First-principles data

We ran EV93 on Cs substituting for Ba (next to 8 As and 6 Pd) in Ba2Pd3As3 (Immm) (1 in 8) and found that its density of states within about 0.4 eV of the Fermi energy is 0.397 states/eV per atom.
When the (110) TaRu$_2$Fe surface (Fm$\bar{3}$m) (6.5 Å thick film) is calculated with r2SCAN meta-GGA, the E$_{surf}$ is 2.77 J/m2.
We ran r2SCAN meta-GGA on a substitutional Ru impurity at the Fe site (RuFe) in K$_3$NaFe$_2$O$_8$ (P$\bar{3}$m1) (substituted fraction x = 1/6) and found that its net magnetic moment of the simulation cell (spin only) is 12 μB and its maximum local spin moment is 1.347 μB.
When the (100) surface of VCoPtPd (I-4m2) (7.5 Å film) is calculated with DFT (PBEsol) (remark: doubtful), the E$_{surf}$ is 2.63 J/m2.
We ran TM on Al substituting for Pb in Sr2CaPbSe4 (P2/m) (1 in 4) and found that its calculated widest gap in the density of states around E$_F$ is 1.272 eV and its calculated highest occupied to lowest unoccupied eigenvalue gap is 0.164 eV.
When the (100) Zr$_4$TiIn$_3$ surface (I4/mmm) (6.5 Å thick film) is calculated with DFT (PBEsol), the electron work function is 3.85 eV.
When VPt4S3Se7 (Cm) is calculated with r2SCAN+D3(BJ), the unit-cell edge length a is 21.73 Å, the cell length b is 3.639 Å, the cell parameter along the c axis is 8.176 Å, the density ρ is 8.174 g cm⁻³, the average nearest-neighbor distance ⟨d$_{NN}$⟩ is 2.454 Å and the angle β between the conventional lattice vectors a and c is 111.5 °.
We ran HSE06 hybrid DFT on Mg$_2$Cd$_8$S$_6$Te$_3$Se (Pm) and found that its density ρ is 4.713 g cm⁻³, its average nearest-neighbor distance ⟨d$_{NN}$⟩ is 2.591 Å, its unit-cell edge length a is 7.445 Å, its cell length b is 4.302 Å, its cell parameter along the c axis is 17.80 Å and its angle β between the conventional lattice vectors a and c is 97.98 °.